DFT results

Q: What does HSE06 hybrid DFT give for a neutral Ga vacancy defect in hexagonal GaZr2 (P63/mmc) (supercell of 36 atoms, under gallium-rich conditions) (remark: doubtful: it includes the strain energy of another functional's geometry)?
A: The ΔE_f is 3.82 eV.